Calculated properties

Calculations on In(SeO4)(OH) (P21/c) with HSE06+D3 yield a net spin moment of 0.00 μB per atom.